DFT results

* rhombohedral SiCl3 (R-3): PET-OMat-S+D3(BJ) (machine-learned potential) Hill-averaged shear modulus G_H 2.21 GPa, Young's modulus E in the Hill approximation 5.92 GPa, C11 13.89 GPa, C12 3.95 GPa, C13 1.23 GPa, C33 15.55 GPa
* orthorhombic RuMnLaP2 (F222): SevenNet-l3i5 (machine-learned potential) Hill-averaged shear modulus G_H 33.11 GPa, Young's modulus E in the Hill approximation 88.31 GPa, highest Gamma-point phonon wavenumber of the calculated cell 377.9 cm-1, energy per atom referenced to the I-4m2 atomic arrangement -14.34 meV per atom, VRH Poisson's ratio 0.334, longitudinal wave velocity of the polycrystalline aggregate 4.388 km/s
* trigonal InBPSb (P3m1): SevenNet-0 (machine-learned potential) Hill-averaged shear modulus G_H 20.40 GPa, Young's modulus E in the Hill approximation 55.02 GPa, C11 94.05 GPa, C12 49.30 GPa, C13 32.86 GPa, C33 127.8 GPa
* tetragonal In3LiP2Te2 (P-4m2): N12 Hill-averaged shear modulus G_H 17.66 GPa, Young's modulus E in the Hill approximation 46.38 GPa, C11 84.64 GPa, C12 15.99 GPa, C13 29.80 GPa